First-principles data

Within r²SCAN+rVV10, the band of the bend of OH bonded to Si (mixed with the motion of the slab's own bonds; the 3rd highest in wavenumber of 3 such; one mode per cell) at the reacting site before the step O-H* + Hf(NEtMe)4 → O-Hf(NEtMe)3* + HNEtMe on a-SiO2 surface at a coverage of 4.1 OH/nm² (1.5 nm² cell) (remark: not checked against measurements; one small patch, and a learned potential made the glass; less sure, as it couples to atoms that were held) is found to have an out-of-plane IR intensity per cell of 14 km/mol. A C atom (bonded to 2 H and 2 C; one of 2 alike) of intact adsorbed BuSH on bare monoclinic HfO2(-111) (coverage 0.76 per nm²) was studied in r²SCAN+rVV10, where its d_C-H equals 1.10 Å, its internuclear distance of the carbon-carbon bond equals 1.52 Å and its perpendicular height above the outermost heavy atom of the adsorbate-free substrate equals 2.6 Å.